Calculated properties

Q: What does PBEsol on HSE06 geometries give for a complex of a C substitutional on Al and a La substitutional on Al in corundum (aluminum(III) oxide) (q = 0, S = 1/2, approximately C1 symmetry)?
A: The total spin population on the Al atoms is 0.04 electrons, the total spin population on the C atoms is 0.64 electrons, the total spin population on the La atoms is 0.01 electrons and the total spin population on the O atoms is 0.32 electrons.